DFT results

PBEsol ΔSCF on HSE06 geometries predicts that an Al atom (bonded to 4 O at 1.71 to 1.80 Å; 1.5 Å into the amorphous Al2O3 from the interface) in a stack of Al2O3 on InP(001) with In termination (remark: atoms' shifts narrowly missed their lab check; one small model of the interface; the frozen core made Al's shifts 12% off in test molecules) has an Al 2p chemical shift from the average binding energy in the bulk-like region of the amorphous Al2O3 of -0.56 eV, an initial-state contribution to the Al 2p core-level shift relative to the mean line inside the amorphous Al2O3 of -0.42 eV and a final-state screening component of the Al 2p XPS shift from the mean line in the bulk-like region of the amorphous Al2O3 of -0.14 eV. r2SCAN ΔSCF gives the complex formed by an As monovacancy and an Al monovacancy in aluminium arsenide (charge -2, atom: Al with 4 As at 2.40 to 2.50 Å, 3.9 Å from the defect) (remark: such values missed their lab check, which had only other elements) an Al 2p core-level shift relative to the perfect crystal of -0.84 eV, an Al 2p initial-state CLS vs. defect-free bulk of -0.82 eV and a final-state contribution to the Al 2p core-level shift relative to the perfect crystal of -0.02 eV. r2SCAN ΔSCF predicts that the complex formed by the O self-interstitial and the O self-interstitial in corundum (aluminium oxide) (charge -2, atom: Al with 5 O at 1.79 to 1.88 Å, 1.8 Å from the defect) (remark: such values missed their lab check, which had only other elements) has an Al 2p core-level shift relative to the perfect crystal of -0.79 eV, an Al 2p initial-state CLS vs. defect-free bulk of -0.77 eV and a final-state contribution to the Al 2p core-level shift relative to the perfect crystal of -0.02 eV. HSE06 ΔSCF on r2SCAN geometries predicts that the complex formed by interstitial H and substitutional Al in elemental silicon (charge 0, atom: Al with 1 H at 1.70 Å and 4 Si at 2.38 to 3.07 Å, part of the defect) (remark: such values missed their lab check, which had only other elements; one k-point can split like atoms by about 0.3 eV) has a ΔE_B(Al 2p) relative to Al_Si (q = -1) of 1.15 eV. PBEsol ΔSCF on r2SCAN geometries gives an Al atom (bonded to 4 O at 1.85 to 1.99 Å; 1.6 Å from the defect's centre; 3.1 Å into the amorphous Al2O3 from the electrode's outer plane) at an O vacancy (2.0 Å into the amorphous Al2O3 from the electrode's outer plane) in a stack of TaN(001)/a-Al2O3/TaN(001) MIM structure with 4.8 added oxygen atoms per nm² (remark: atoms' shifts narrowly missed their lab check; one small model of the interface; the stack has a lower, rebuilt form; a lower structure may be missing; the frozen core made Al's shifts 12% off in test molecules) an Al 2p binding energy shift with respect to the same atom without the defect of -1.09 eV, an Al 2p core-level shift in the initial-state approximation, with respect to the same atom in the absence of the defect of 0.20 eV and a screening part of the defect-induced Al 2p core-level shift (same atom, with vs. without the defect) of -1.29 eV. PBEsol ΔSCF on r2SCAN geometries gives an Al atom (bonded to 4 O at 1.77 to 1.82 Å; 2.1 Å from the defect's centre; 2.5 Å into the amorphous Al2O3 from the electrode's outer plane) at an O vacancy (3.9 Å into the amorphous Al2O3 from the electrode's outer plane) in a stack of amorphous Al2O3 capacitor with Mo(110) electrodes and 6.2 excess O atoms per nm² (remark: atoms' shifts narrowly missed their lab check; one small model of the interface; the stack has a lower, rebuilt form; includes a wider rearrangement of the stack; the shift's zero is unsure by a few tenths of an eV; the frozen core made Al's shifts 12% off in test molecules) an Al 2p binding energy shift with respect to the average in defect-free amorphous Al2O3 at 3–5.5 Å from the metal of -0.54 eV, an Al 2p initial-state BE shift relative to the average for atoms between 3 and 5.5 Å from the metal in pristine amorphous Al2O3 of 0.08 eV and a final-state binding-energy shift ΔE_final of Al 2p w.r.t. the site average in pristine a-Al2O3 at a distance of 3 to 5.5 Å from the metal of -0.62 eV. PBEsol ΔSCF on HSE06 geometries gives an Al atom (bonded to 3 O at 1.77 to 1.78 Å and 1 Si at 2.39 Å; 1.6 Å from the defect's centre; 2.0 Å into the amorphous Al2O3 from the interface) at an O vacancy (charge 0; 0.6 Å into the amorphous Al2O3 from the interface) in a stack of a-Al2O3/a-SiO2 stack (remark: atoms' shifts narrowly missed their lab check; one small model of the interface; the frozen core made Al's shifts 12% off in test molecules) an Al 2p binding energy shift with respect to the same atom without the defect of -0.26 eV, an Al 2p core-level shift in the initial-state approximation, with respect to the same atom in the absence of the defect of 0.14 eV and a screening part of the defect-induced Al 2p core-level shift (same atom, with vs. without the defect) of -0.40 eV. PBEsol ΔSCF on r2SCAN geometries gives a P atom occupying an Al lattice site in aluminium nitride (charge 0, atom: Al with 5 N at 1.94 to 2.06 Å, 4.8 Å from the defect) (remark: such values missed their lab check, which had only other elements) an Al 2p core-level shift relative to the perfect crystal of -0.40 eV.